Computed values

When an In atom (bonded to 6 O; 3.94 Å from the defect) at an O vacancy holding one H (charge -1; as H on metal; the missing O was bonded to 3 In; nearest metals In at 2.1 Å, In at 2.4 Å, In at 2.5 Å, In at 3.2 Å and In at 3.6 Å) in amorphous In₂O₃ (a-In₂O₃) is calculated with r²SCAN (remark: such values missed their lab check, which had only other elements; a learned potential made the glass; it may ionize in a larger cell; metals trap two of the electrons, and in HSE06 such forms are almost never as stable as charge +1; includes a lasting rearrangement of the glass; the sign means little, as η is near 1), the ¹¹⁵In nuclear quadrupole coupling constant (C_Q) is -161 MHz and the asymmetry parameter of the nuclear quadrupole interaction is 0.91.
When the gas-phase ligand-exchange reaction TaCl₅ + Si₂H₆ → TaHCl₄ + SiH₃SiH₂Cl is calculated with transition-state theory with Eckart tunneling on r²SCAN-D4//ωB97X-D3(BJ) (remark: not checked against measurements), the decadic logarithm of the reaction rate constant in cm³ per molecule per second at 100 °C in the high-pressure limit is -25.5, the decadic logarithm of the reaction rate constant in cm³ per molecule per second at 200 °C in the high-pressure limit is -23.1, the decadic logarithm of the reaction rate constant in cm³ per molecule per second at 300 °C in the high-pressure limit is -21.5 and the decadic logarithm of the reaction rate constant in cm³ per molecule per second at 400 °C in the high-pressure limit is -20.4.
We ran r²SCAN on an interstitial H atom in W₂C (space group P3̄1m) (another low-lying site, H displaces C and occupies its site, adjacent to 6 W (host C off the lattice sites), 0.42 Å from the nearest ideal C site) (remark: not checked against measurements) and found that its ZPE-uncorrected site energy measured from the r2SCAN-preferred hydrogen site (coordination of 6 W and 2 C) is 0.25 eV.
We ran r²SCAN ΔSCF on r²SCAN+rVV10 geometries on a Si atom (bonded to 2 N and 2 C) of intact adsorbed SiMe2(NMe2)2 on clean NiAl(110) (areal coverage of 1.08 per square nanometer) (remark: not checked against measurements) and found that its initial-state part of the Si 2p3/2 shift (relative to Si bonded to 2 N and 2 C in gaseous SiMe2(NMe2)2, after adding the adsorbate-free surface's work function) is 2.81 eV.
When the proton dissociation step [La(H₂PO₄)(H₂O)₈]^2+ <=> [La(HPO₄)(H₂O)₈]^+ + H^+ in water (ligand, in any protonation state: phosphate) is calculated with ωB97M-V/SMD//B3LYP-D4 with no outer waters and a literature proton hydration energy (remark: this method missed its lab check; the method's mean absolute error on like measurements is 4.1 log units), the acid dissociation exponent at 25 °C is 4.0 and the standard Gibbs free energy of reaction at 25 °C is 22.6 kJ mol⁻¹.
We ran rev-vdW-DF2//r²SCAN+rVV10 on atomic F adsorbed on bare anatase TiO2(001) (surface concentration 0.78E14 cm-2) (remark: not checked against measurements; the real surface's reconstruction is left out; a bond of the surface opens) and found that its E_slab+ads − E_slab − E_ads,free is -3.05 eV and its Ead referenced to 0.5 F₂ is -1.87 eV.
We ran r²SCAN on an O atom (bonded to 1 In, 1 Ga and 1 Zn; 3.34 Å from the defect) at interstitial H (charge -1; as a hydroxyl; nearest metals Zn at 2.5 Å, In at 2.7 Å, Zn at 2.7 Å, Ga at 3.0 Å and Zn at 3.2 Å) in InGaZnO₄ (amorphous, low density, 5.24 g/cm³) (remark: not checked against measurements; a learned potential made the glass; metals trap two of the electrons, and in HSE06 such forms are almost never as stable as charge +1; includes a lasting rearrangement of the glass; without the cell's charged background, about 0.2 eV higher per unit of positive charge; with the core hole its sign may differ) and found that its initial-state O 1s core-level shift (CLS) from the mean O binding energy in the defect-free film is -0.36 eV and its initial-state chemical shift of the O 1s XPS binding energy from the same atom's defect-free value is -0.36 eV.
We ran HSE06 (relaxed in HSE06) on interstitial O in amorphous In-Ga-Zn oxide (In:Ga:Zn = 1:2:1) (at a site where it rests at charge 0 as a peroxide ion, with O bonded to Ga at 1.89 Å, Zn at 2.09 Å, and O bonded to Zn at 2.03 Å, In at 2.16 Å) (remark: a learned potential made the glass; not checked against measurements, and a related check on crystals missed; one site in one model; a lower form of another sort isn't counted) and found that its U_eff is -1.67 eV.
When MoF₃(a) → MoF₂(a) + F(a) on the Si-terminated (112) face of the tetragonal polymorph of MoSi₂ is calculated with harmonic transition-state theory on r²SCAN+rVV10//rev-vdW-DF2 (remark: the same calculation in rev-vdW-DF2 missed its lab check on barriers; the surface itself rearranges; further bonds break past the saddle), the log10 kb (s⁻¹ per site, unit coverages) at 300 °C is 9.0.
We ran ωB97M-V//ωB97X-D3(BJ) on the gas-phase dissociation Sn(OMe)2 → Sn(OMe) + OCH3 (remark: not checked against measurements) and found that its D_0 is 3.47 eV.
We ran r²SCAN+rVV10 on scandium-doped wurtzite AlN (50% of cation sites) ((0001) film, equibiaxial strain -3%, one SQS realization (Al₂₄Sc₂₄N₄₈), single polarization domain) (remark: not checked against measurements) and found that its effective thin-film piezoelectric coefficient d33,f (substrate-clamped, along the surface normal) is 12.59 pm/V.
We ran ωB97M-V//r²SCAN+rVV10 on the reaction O-H* + Hf(MeCp)2Me(OMe) → O-Hf(MeCp)2(OMe)* + CH4 (Hf(MeCp)2Me(OMe) = methoxo(methyl)bis(methylcyclopentadienyl)hafnium) on amorphous Ta2O5 with 4.7 OH per nm² (1.27 nm² cell) (remark: r2SCAN+rVV10 missed its lab check on barriers; one patch of a glass that a learned potential made; the slab has a lower form) and found that its apparent barrier (transition state vs. separated reactants) is -1.41 eV.
When the reaction WCl5 → WCl4* + Cl* (dissociative adsorption) on pristine Ru(0001) surface (surface supercell of 1.01 nm²) is calculated with transition-state theory on rev-vdW-DF2//r²SCAN+rVV10 (remark: r2SCAN+rVV10 missed its lab check on barriers), the log₁₀ of the first-order rate constant for reaction from the adsorbed state, in s⁻¹, at 100 °C is 10.5, the log₁₀ of the first-order rate constant for reaction from the adsorbed state, in s⁻¹, at 200 °C is 11.0, the log₁₀ of the first-order rate constant for reaction from the adsorbed state, in s⁻¹, at 300 °C is 11.3 and the log₁₀ of the first-order rate constant for reaction from the adsorbed state, in s⁻¹, at 400 °C is 11.5.
We ran LC-ωPBE-D3(BJ)/SMD//B3LYP-D4 with no outer waters on the aqueous equilibrium [In(H2O)6]³⁺ + C3H5O3⁻ ⇌ [In(C3H5O3)(H2O)4]²⁺ + 2 H2O (ligand, in any protonation state: L-lactate) (remark: the same calculation in ωB97M-V/SMD missed its lab check; the method's mean absolute error on like measurements is 8.8 log units) and found that its log stability constant (log₁₀ K) at 25 °C is 10.3.
We ran transition-state theory on ωB97M-V//PBE0-D3(BJ) on the gas-phase reaction AsH2(hmds) → AsH + SiMe3(NHSiMe3) (hmds: bis(trimethylsilyl)amido) (remark: not checked against measurements; the products need a change of spin) and found that its log10 k∞ (s⁻¹) at 200 °C is -7.4, its log10 k∞ (s⁻¹) at 300 °C is -3.8 and its log10 k∞ (s⁻¹) at 400 °C is -1.3.
We ran r²SCAN+rVV10 on a short-circuited Mo(111)/Hf₀.₅Zr₀.₅O₂(001)/Mo(111) capacitor with a polar Pca2_1 film (8 cation layers, ordered cation arrangement, mismatch taken up by straining the bcc Mo, abrupt interfaces, no domain walls, P = 0 taken at cubic fluorite) (remark: not checked against measurements; the electrode is strained by up to 6.3%; an electrode reconstructed) and found that its normal component of the zero-field polarization for the geometry of the film's central layers, measured from centrosymmetric cubic fluorite is 64.4 μC/cm², its electric displacement field at the center of the film is 66.5 μC/cm² and its out-of-plane strain at the film centre with respect to bulk constrained to the same in-plane lattice is -0.4 %.
When ML NbOBr₂ (structure type: NbOI₂) (at +2% biaxial strain, in a form with the cell's two metals shifted opposite ways, on the polar form's lattice) is calculated with PBEsol (remark: not checked against measurements), the E − E_polar is 11.66 meV per 8-atom cell.
We ran ωB97M-V//PBE0-D3(BJ) on the gas-phase reaction Sn(NMe2)4 + H2S → Sn(NMe2)3(SH) + HNMe2 (remark: not checked against measurements; the reactants first form a complex; the barrier from the reactants' complex may be much higher) and found that its enthalpy of activation, ΔH‡, at T = 298 K for a single step, with separated reactants as the zero of enthalpy is -2.4 kJ mol⁻¹, its single-step activation free energy from separated reactants at 298 K and 1 bar is 37 kJ mol⁻¹, its single-step activation free energy from separated reactants at 500 K and 1 bar is 65 kJ mol⁻¹ and its single-step activation free energy from separated reactants at 700 K and 1 bar is 93 kJ mol⁻¹.
We ran r²SCAN on a self-supporting film (orientation (110), thickness 0.38 nm) of NiSi₂ (space group Fm3̄m) (2-layer slab) (remark: this method missed its lab check on elements' work functions) and found that its WF is 4.47 eV.
When SiCl₃I* on Si-terminated Mo₃Si(110) is calculated with r²SCAN+rVV10//rev-vdW-DF2 (remark: the same calculation in rev-vdW-DF2 missed its lab check; an adsorbed state has a lower form, perhaps behind a barrier), the chemisorption or physisorption energy (negative if bound) is -0.74 eV and the formation energy (gas-phase reference states: HCl, SiH₄, HI, H₂) is -3.88 eV.
When an adlayer of atomic C on Si-terminated C49-TiSi2(021) (axes a < c < b) (1.36 nm² cell) is calculated with rev-vdW-DF2, the work function at a coverage of 5.9 per nm² is 4.70 eV, the Bader net charge per adsorbed species (mean) at 5.9/nm² is -2.22 e, the work function at a coverage of 7.4 per nm² is 4.66 eV and the Bader net charge per adsorbed species (mean) at 7.4/nm² is -2.20 e.
We ran HISS on a substitutional Ag impurity in Si (total magnetic moment 2 μB for q = +1 and 1 μB for q = 0) (remark: the spin is unsure; from an extrapolated curve; such barriers missed their lab check, and real ones can be far lower) and found that its classical thermal barrier for electron capture from the 1D configuration-coordinate model, starting charge state +1 is 2.33 eV and its classical h⁺ capture barrier (CCD curve crossing, q_initial = 0) is 0.17 eV.
When an interstitial B atom in ordered Sc₀.₁₂₅Al₀.₈₇₅N (space group Cm) (atomically ordered alloy) is calculated with DD-RSH-CAM (remark: a lower state may be missing; a charge may not be stable; this method missed its lab check), the (0/1+) donor level above the valence band is 4.92 eV, the (0/1+) donor level below the conduction band is 1.09 eV, the (1−/0) acceptor level above the valence band is 4.92 eV, the (1−/0) acceptor level below the conduction band is 1.09 eV, the (2−/1−) double acceptor level above the valence band is 5.12 eV and the (2−/1−) double acceptor level below the conduction band is 0.89 eV.
When the inversion boundary (IDB* model) with (101̄0) boundary plane in InN (space group P6₃mc) (ε∥ = +2% (biaxial, in-plane, tension positive)) is calculated with r²SCAN, the expansion normal to the fault plane is 0.046 angstrom.
When a surface Hf atom (bonded to 6 O, and to O of the adsorbate; 1.1 Å below the adsorbate-free surface's top heavy atom) beside the adsorbed product of the step O-H* + MoO2Cl2 → O-MoO2Cl* + HCl on hydroxylated (001) face of monoclinic-phase HfO₂ bearing 7.6 bridging OH groups per square nanometer (areal coverage of 0.95 per square nanometer) is calculated with HSE06 ΔSCF on r²SCAN+rVV10 geometries (remark: its lab check passed, but had no case like this; its calibration, in a metal, may not carry over; the product may have lower forms; less sure for a transition metal in a compound), the hafnium 4f7/2 ionisation energy referred to the adsorbate-free surface's vacuum level after calibration against a single measured line is 21.25 eV.
We ran HISS on a-In-Ga-O (In:Ga = 1:2) containing an O_i defect (site where the 0 charge state forms a peroxide anion, each O coordinated to two Ga, at 1.91 and 1.94 Å for one O and 1.99 and 2.03 Å for the other) (remark: a learned potential made the glass; not checked against measurements, and a related check on crystals missed; a single hole may be bound too weakly; one site in one model) and found that its U_eff is -1.05 eV.
When the reaction O(surface) + 2 HCl(g) → 2 Cl(surface) + H2O(g) on reconstructed clean β-Ga₂O₃(010) surface after replacement of 7.3 O atoms per nm² with 2 Cl each (cell area 1.37 nm²) is calculated with rev-vdW-DF2//r²SCAN+rVV10 (remark: not checked against measurements; a rebuilt layer, which a real surface needn't reach), the integral reaction energy at this coverage, averaged from zero coverage is -1.38 eV and the average reaction energy from 5.1 per nm² to this coverage is -0.57 eV.
When MoOCl4 adsorbed on a full inhibitor layer of bis(dimethylamino)dimethylsilane (bound by SiMe2(NMe2)2 → SiC6H17N2* + ½ H2; 2.0 per nm²) on bare Mo(110) (1.54 nm² cell) is calculated with optB88-vdW//r²SCAN+rVV10 (remark: not checked against measurements; the adsorbed precursor is ionized, so this holds only at about one per cell), the energy of molecular adsorption, with negative values meaning bound is -2.80 eV.
We ran r²SCAN on one nitrogen atom introduced into the amorphous WSi₂ structure (no ZPVE, mean of per-cell values) (remark: not checked against measurements; for H in metallic glasses such barriers are mostly above the measured ones; a learned potential made the glass) and found that its permeation activation energy EP per atom with respect to N₂ gas is 1.34 eV and its activation barrier for diffusion is 2.23 eV.
We ran r²SCAN+rVV10 on a free-standing (001) slab of tetragonal (P42/nmc) ZrO₂ with 6 cation layers (Miller indices referred to a 3.6 × 3.6 × 5.2 Å cell, NH substituted for O, 2 per 26 Å² surface cell on each side) (remark: not checked against measurements; sensitive to the arrangement of H; the k-mesh can miss a band edge) and found that its average bulk-based EA of the two surfaces is 1.58 eV.
We ran ωB97M-V/SMD//B3LYP-D4 on the second intermediate in the aqueous cleavage of the Y-O bond of Y(OH)F(H2O)-OY(OH)2(H2O) (a cluster model of Y2O3) by H3PO4 (3 further explicit waters, etchant at 1 mol/L, a path on which the metal first binds the new group; at this point: with the bond whole and a new group other than water on the metal) and found that its Y–O(leaving group) Wiberg bond index is 0.50, its charge of the central Y in Knizia's intrinsic atomic orbital scheme is 1.51 e and its intrinsic atomic orbital (IAO) charge of the departing oxygen is -0.83 e.
When the aqueous half-reaction [MoO2Cl2(OH)]²⁻ + H2O + H⁺ + e⁻ ⇌ [MoCl2(OH)4]²⁻ is calculated with PBE0-D3(BJ)/SMD//B3LYP-D4 with 12 explicit outer waters (remark: the method's mean absolute error on like measurements is 0.19 V), the E°_red (vs. SHE) is -0.07 V.